Computed values

When phenacite (Be2SiO4) (temperature: 300, bands: hse06, carriers: holes, doping: 19) is calculated with perturbation theory (r²SCAN), the ion-clamped dielectric constant passed to AMSET is 2.7.
When alpha-Mg2GeO4 is calculated with HSE, the high-frequency dielectric constant is 2.91, the lowest Γ-point optical vibrational wavenumber is 74 cm^-1 and the highest zone-centre vibrational frequency including the LO shift is 879 cm^-1.
We ran r²SCAN on Na14F13 (space group Fm-3m) and found that its magnetization M is 0.0 Bohr magnetons per atom.
We ran r²SCAN on orthorhombic RbNaPdP2 (space group No. 63) and found that its volume is 24 A^3/atom.